According to DFT-r2SCAN, AlGaSr (P-6m2) has a V/N of 26.8 Å3/atom.

According to DFT-r2SCAN, La3Pd4Sn4 (Immm) has a V/N of 24.8 Å3/atom.

At the DFT-r2SCAN level, Ge13MnPSi17 (Pm) shows a V/N of 21.1 Å3/atom.

According to DFT-r2SCAN, PtAuSn2 (P-3m1) has a V/N of 21.5 Å3/atom.

At the DFT-r2SCAN level, LaY2 (C2/m) shows a V/N of 35.5 Å3/atom.

At the r²SCAN+rVV10 level, KO4RuTl (P-1) shows a V/N of 16.5 Å3/atom.

At the DFT-r2SCAN level, Li5Au5Ge2 (R-3m) shows a V/N of 16.5 Å3/atom.

According to DFT-r2SCAN, Ir4LaZn8 (I4/mmm) has a V/N of 15.8 Å3/atom.

At the r²SCAN+rVV10 level, AcSCl (P21/c) shows a V/N of 31.4 Å3/atom.

At the DFT-r2SCAN level, PtSnZr6 (Pm-3) shows a V/N of 21.1 Å3/atom.

According to DFT-r2SCAN, Pt6Y5Zr (Immm) has a V/N of 20.8 Å3/atom.

At the r²SCAN+rVV10 level, F2O5Sb4 (P2_1) shows a V/N of 17.6 Å3/atom.